## tetragonal (P42/nmc) phase of Hf0.5Zr0.5O2 doped with La on 6.25% of cation sites, with 1.56% of the O sites vacant for charge compensation, -1% biaxial strain relative to the polar phase's (111) plane, lowest-energy orientation for this phase, one Hf15Zr15La2O63 SQS cell
DFT-PBEsol results
remark: the same calculation in r2SCAN+rVV10 missed its lab check; the tetragonal cell is distorted, and is tetragonal only on average
mean static permittivity (at fixed strain): 47.1
static permittivity normal to the film (at fixed strain, with its fourfold axis at about 55° to the film's normal): 42.9
lowest principal static permittivity (at fixed strain): 23.3
middle principal static permittivity (at fixed strain): 44.4
highest principal static permittivity (at fixed strain): 73.5

## alpha-Si3N4, Fe_i center, under the most favourable growth conditions for the dopant, Δμ_Fe = 0 eV relative to the elemental phase
r²SCAN with HSE06 band edges results
remark: a lower state may be missing; not checked against measurements
formation energy with Fermi level in mid gap: 3.19 eV

## reaction SiClF2(a) → SiF2(a) + Cl(a) on RhSi(011) in the MnP structure with Si termination (axes b < a < c)
rev-vdW-DF2 results
remark: this method missed its lab check; no saddle was found on the path
energy of the proposed path's top above the adsorbed reactant: 0.00 eV

## InAs (F-43m) with Cd on 3.12% of the In sites (5.6×10²⁰ cm⁻³), periodic array of neutral dopants, at the undoped r2SCAN+rVV10 lattice, no spin-orbit coupling
TASK on r²SCAN geometries results
remark: not checked against measurements
Fermi level below the valence band edge: 0.180 eV
Fermi level below the conduction band edge: 0.834 eV

## thermal ALD cycle for RuAl on the Al-terminated (100) face of RuAl with RuH2(PF3)4 in the first half-cycle and AlH3(N(CH3)3) in the second, doses: 10 Pa for 2 s then 100 Pa for 10 s, with 5 s purges
a mean-field microkinetic model on rev-vdW-DF2 (worse than guessing on published processes) results
remark: this model missed its lab check; growth from the precursor alone may be false; some by-products' volatility is assumed; the cycles deposit an excess of the co-reactant's metal, off the film's composition, with solid AlP favoured; the co-reactant alone keeps depositing its own metal
net Al growth per cycle (400 °C): 120000 atoms/nm²
net Ru growth per cycle (400 °C): 1.1 atoms/nm²

## hydrogen adatom on ruthenium (0001)
r²SCAN+rVV10 results
remark: this method missed its lab check on barriers; the program warned about an electronic state
hopping diffusion barrier in the easiest direction: 0.146 eV

## the gas-phase reaction Si(NEtMe)4 → SiH(NEtMe)3 + MeN=CHMe
r²SCAN-D4//PBE0-D3(BJ) results
remark: not checked against measurements
activation enthalpy at 298 K (one step): 296.5 kJ/mol

## BaCuBi (P63/mmc), r2SCAN structure
LAK + Boltzmann transport with a constant mean free path results
remark: the same calculation in r2SCAN missed its lab check; without dispersion, so weakly bound layers or chains may lie too far apart; its Fermi surface is small, so slight doping could change this greatly; it has a gap, or nearly one, in some functional, so may be no metal; so anisotropic that a polycrystal's value can lie far from the mean
ordinary weak-field Hall coefficient at 295 K (negative if electron-like) (field along a): 216 ×10⁻¹⁰ m³/C
ordinary weak-field Hall coefficient at 295 K (negative if electron-like) (field along c): 1900 ×10⁻¹⁰ m³/C
ordinary weak-field Hall coefficient at 295 K (negative if electron-like) (averaged over directions): 778 ×10⁻¹⁰ m³/C

## Si–N bond-breaking reaction between OH⁻ and a cluster mimicking silicon nitride (Si(NH2)2(OH)-NHSiH3) under aqueous conditions, 3 extra explicit H2O, [etchant] = 1 M, associative pathway
DLPNO-CCSD(T)/CBS//B3LYP-D4 plus ωB97M-V/SMD solvation results
remark: this method missed its lab check; the change with temperature is unreliable; ωB97M-V's Si-N barriers are far below those from measured etch rates
log10 of the Eyring rate per bond in s⁻¹ (80 °C, 1 mol/L of etchant): 2.3

## amorphous TiO2 surface bearing 4.1 OH groups per nm², MoO2Cl2 adsorbed on a full inhibitor layer of 3-hexyne (bound by hexyne + H* → C6H11*; 2.7 per nm²), in-plane cell area 1.46 nm²
transition-state theory on HSE06-D3(BJ)//r²SCAN+rVV10 results
remark: not checked against measurements; one patch of a glass that a learned potential made; with estimated vibrations
Arrhenius activation energy of molecular desorption (400 °C): 0.79 eV
log10 of the rate constant of molecular desorption in s⁻¹ (250 °C): 9.7
log10 of the rate constant of molecular desorption in s⁻¹ (400 °C): 11.4
log10 of the rate constant of molecular desorption in s⁻¹ (550 °C): 12.5

## star-C4 adsorbed on Al/Rh-terminated RhAl(110), star-C4: three bare carbon atoms around a fourth
optB88-vdW//rev-vdW-DF2 results
remark: the same calculation in rev-vdW-DF2 missed its lab check
formation energy (against CH4(g) and H2(g)): 9.95 eV

## HfZrO4 (Pc), Au on Hf's site, an ordered alloy, in its lowest form at each charge
DFT (r2SCAN) results
remark: not checked against measurements
transition level above valence band (+1/0): 0.69 eV
pressure coefficient of the transition level's height above the valence band (+1/0): -9 meV/GPa
pressure coefficient of the transition level's depth below the conduction band (+1/0): 22 meV/GPa

## single Fe atom on freestanding monolayer 1H-MoS2 with a top-and-bottom S pair both substituted by O
r²SCAN+rVV10 results
remark: this method missed its lab check
energy relative to the free atom (at the transition state for passing through): 1.23 eV
energy relative to bulk Fe (at the transition state for passing through): 6.12 eV
energy relative to an adatom on the pristine sheet (at the transition state for passing through): 3.31 eV

## gas-phase abstraction reaction of MoOCl3 with CH3 to give MoOCl2 and CH3Cl
ωB97X-D3(BJ) results
reaction entropy at 298 K and 1 bar: 0.7 J/(mol K)
zero-point contribution to the reaction enthalpy: 17.6 kJ/mol

## amorphous In-Ga-Zn-O (In:Ga:Zn = 1:1:4), O atom (bonded to 1 In, 1 Ga and 1 Zn; 3.88 Å from the defect) at interstitial H (charge +1; as a hydroxyl; nearest metals Ga at 2.5 Å, Zn at 2.5 Å, Zn at 2.5 Å, Zn at 2.6 Å and Zn at 2.9 Å)
DFT (r2SCAN) results
remark: not checked against measurements; a learned potential made the glass; without the cell's charged background, about 0.2 eV higher per unit of positive charge; with the core hole its sign may differ
initial-state O 1s binding-energy shift (relative to its element's mean in the defect-free film): -0.23 eV
initial-state O 1s binding-energy shift (relative to the same atom without the defect): 0.13 eV

## diamond cubic Si, C_Si-N_i, charge 0, spin 1/2, about C1 symmetry, nucleus: Si with 1 N at 1.73 Å, 1 C at 1.91 Å and 1 Si at 2.37 Å, with the most spin
hybrid DFT (HSE06) results
net spin on the atom (in its Voronoi cell): 0.422 electrons
net s spin on the atom (in its PAW sphere): 0.029 electrons
net p spin on the atom (in its PAW sphere): 0.142 electrons
net d spin on the atom (in its PAW sphere): 0.005 electrons

## amorphous In-Ga-Zn-O (In:Ga:Zn = 3:1:1), Zn atom (neighbours O at 1.95, 1.99 and 2.03 Å; H at 1.63 Å; nearest metal Zn at 2.79 Å; 1.63 Å from the defect) at interstitial H (charge -1; as H on metal; nearest metals Zn at 1.6 Å, Zn at 1.7 Å, In at 2.6 Å, In at 2.7 Å and In at 3.5 Å)
LAK on r²SCAN geometries results
remark: such values missed their lab check; a learned potential made the glass; usually not the lowest form at this charge; includes a lasting rearrangement of the glass; the sign means little, as η is near 1
quadrupole coupling C_Q of ⁶⁷Zn: 13.6 MHz
field-gradient asymmetry η: 0.89

## Y-substituted anatase TiO2 with 2 Y on the Ti sublattice and 1 vacancy on the O sublattice per 16 f.u., most favorable arrangement found, P1 symmetry, no external stress
r²SCAN+rVV10 results
remark: not checked against measurements; the anatase cell is probably only metastable
computed band gap: 2.6 eV

## the gas-phase dissociative ionization e⁻ + CoOF → CoO + F⁺ + 2 e⁻
r²SCAN-D4//ωB97X-D3(BJ) results
remark: not checked against measurements
thermochemical threshold energy at 0 K: 22.73 eV

## the gas-phase ion-pair formation e⁻ + CF3CH2CHF2 → CF3CH2CHF⁺ + F⁻ + e⁻, parent molecule: 1,1,1,3,3-pentafluoropropane
ωB97M-V//ωB97X-D3(BJ) results
remark: not checked against measurements
thermochemical threshold energy at 0 K: 10.16 eV

## bare AlN(10-10), C atom (bonded to 3 H and Al) of intact adsorbed AlMe2Cl, coverage 1.08 per nm²
r²SCAN ΔSCF on r²SCAN+rVV10 geometries results
remark: not checked against measurements; at best metastable, as a reacted form is lower
core-level C 1s binding-energy shift (relative to C bonded to 3 H and Al in gaseous AlMe2Cl): -1.18 eV
initial-state part of the C 1s shift (relative to C bonded to 3 H and Al in gaseous AlMe2Cl): 0.05 eV
final-state (screening) part of the C 1s shift (relative to C bonded to 3 H and Al in gaseous AlMe2Cl): -1.23 eV

## InGaZnO4 (R3m) doped with tin to 4.9×10²⁰ atoms/cm³ (4% of the gallium sites), Ga and Zn on separate crystal planes, periodically arranged neutral dopants, cell fixed to the undoped r2SCAN one, spin-orbit interaction omitted
TASK on r²SCAN geometries results
remark: not checked against measurements
dopant scattering potential for electrons (rms matrix element times cell volume, between states 0.50 Å⁻¹ apart and 0.80 eV from the band edge): 230 eV Å³

## the gas-phase reaction [MgEt2]2 → 2 MgEt2
a collision-limit estimate on ωB97M(2)//PBE0-D3(BJ) results
remark: not checked against measurements
log10 of an upper bound on the high-pressure rate constant in s⁻¹ (200 °C): 7.4
log10 of an upper bound on the high-pressure rate constant in s⁻¹ (300 °C): 9.5
log10 of an upper bound on the high-pressure rate constant in s⁻¹ (400 °C): 11.0

## the gas-phase dissociative ionization e⁻ + WH5 → WH4 + H⁺ + 2 e⁻
CCSD(T)//ωB97X-D3(BJ) results
remark: not checked against measurements
thermochemical threshold energy at 0 K: 15.97 eV